Computed values

## RhPtGe (Pnma), (101) surface
r²SCAN results
E_vac − EF: 5.09 eV

## Hf2RePd (Fm-3m), (110)-oriented surface
r2SCAN+rVV10 results
E_vac − EF: 4.42 eV

## BaThRu4B4 (F222), (110)-oriented surface
r²SCAN results
E_vac − EF: 3.73 eV

## PdPtBe2 (Fm-3m), (110) surface
GGA-PBE results
E_vac − EF: 5.18 eV

## CaY2Cu3Si3 (P-6m2), (0001) surface
r²SCAN results
E_vac − EF: 1.80 eV

## BaAuSi (P63/mmc), (10-12) surface
GGA-PBE results
E_vac − EF: 3.17 eV

## Cs2W3P3 (P-6m2), (11-20) surface
GGA-PBE results
E_vac − EF: 2.73 eV

## HfTi2 (P6/mmm), (10-12)-oriented surface
r²SCAN results
E_vac − EF: 3.65 eV

## BaGe (Cmcm), (010) surface
r2SCAN+rVV10 results
E_vac − EF: 1.81 eV

## CaPtGe (Pnma), (210)-oriented surface
r²SCAN results
E_vac − EF: 3.42 eV

## LaAu (Fm-3m), (110)-oriented surface
GGA-PBE results
E_vac − EF: 3.16 eV

## Y2MgGa2 (P4/mbm), (201)-oriented surface
GGA-PBE results
E_vac − EF: 3.71 eV